Computed values

[r2SCAN+U] FeNaAs₂O₇ [P2₁/c, No. 14]: calculated least direct gap = 3.03 eV
[PBEsol] L12 Rh₃Ta [Pm3̄m, No. 221]: net magnetic moment = 0.0 μB per atom
[r²SCAN] (2 0 1̄)-oriented AlGa₂AsTe₃ surface [Cm, No. 8]: surface energy = 0.4 J/m²
[r²SCAN] (1 0 0)-oriented Sn₇NiBa₂₄O₄₀ surface [I4̄, No. 82]: work function = 3.4 eV
[r²SCAN] Dy₄Se₇ [P4̄m2, No. 115]: volume = 24 Å³ per atom
[HSE06] ZrI₄ (zirconium(IV) iodide) [P2/c, No. 13]: calculated band gap = 2.6 eV
[r2SCAN+rVV10] (101̄0)-oriented Y₂CSe surface [P6₃/mmc, No. 194]: ionization potential = 4.2 eV
[r²SCAN] rhombohedral BaTiO3 [R3m], neutral O vacancy, O-rich: formation energy = 5.7 eV
[r2SCAN+rVV10] GdTl₃Br₆ [C2, No. 5]: volume = 38 Å³ per atom
[r²SCAN] ZnLi₄Si [P6/mmm, No. 191]: formation energy = -0.2 eV per atom
[r2SCANh] Mg₃₂Si₁₅C [Im3̄m, No. 229]: formation energy = -0.2 eV per atom
[r2SCANh] Ti₁₅GeO₃₂ [P4̄m2, No. 115]: density = 4.01 g/cm³